Calculated properties

| formula | space group | case | method | remark | result | experiment |
|---|---|---|---|---|---|---|
| In2NP | P3m1, #156 | - | PBE | - | mean atomic volume 21 Å³/atom | - |
| C54 titanium digermanide | - | (010) surface plane, 8.5 Å thick layer | PBE | - | work function Φ 4.5 eV | - |
| Ba3SrF8 | Pm-3m, #221 | - | PET-MAD-S 1.6+D3(BJ) (machine-learned potential) | - | aggregate shear-wave velocity VS 2.511 km s⁻¹; Debye characteristic temperature from elastic data 314.6 K | - |
| zinc-blende indium(III) antimonide | - | - | revPBE+D3(BJ) | doubtful | longitudinal acoustic velocity (polycrystalline average) 3.411 km s⁻¹; aggregate shear-wave velocity VS 1.654 km s⁻¹; Debye characteristic temperature from elastic data 169.2 K | longitudinal speed of sound 3.4 km/s, transverse speed of sound 1.91 km/s (293 K), Debye temperature 203 K (referred to 0 K) |
| Ta2NbC3 | P-3m1, #164 | neutral C vacancy defect (VC) (next to 6 Ta), 24-atom supercell, referenced to the pure elements | LDA | doubtful: it includes the strain energy of another functional's geometry | defect formation energy 0.8 eV | - |
| WTi3Si3Ge | Pm, #6 | neutral Ge antisite on the W site (GeW), supercell of 32 atoms | PBE | - | N(E) within ~0.4 eV of EF 0.575 states/eV per atom | - |
| Y2Sc3N5 | R-3m | neutral Y vacancy, 30-atom cell | LDA | doubtful | net spin magnetic moment per cell 0.972 μ_B | - |
| LuS (lutetium monosulfide) | - | thin film exposing the (001) face, slab thickness of about 11 Å | PBEsol | - | length of lattice vector a 3.753 Å; average distance from each atom to its closest neighbor 2.619 Å; z_max − z_min of the atomic positions 8.391 Å | - |